First-principles data

hydroxylated monoclinic HfO2(-111), with 2.3 terminal OH and 2.3 bridging OH per nm², surface Hf atom (bonded to 6 O, and to Cl of the adsorbate; 1.6 Å below the adsorbate-free surface's top heavy atom; one of 2 alike) beside the adsorbed product of the step O-H* + Si(nPr)Cl3 → O-Si(nPr)Cl2* + HCl, coverage 0.76 per nm² by r2SCAN ΔSCF on r2SCAN+rVV10 geometries (remark: its lab check passed, but had no case like this; the product may have lower forms; less sure for a transition metal in a compound) -> core-level Hf 4f7/2 binding-energy shift (relative to the substrate's own line) 0.22 eV, initial-state part of the Hf 4f7/2 shift (relative to the substrate's own line) 0.15 eV, final-state (screening) part of the Hf 4f7/2 shift (relative to the substrate's own line) 0.07 eV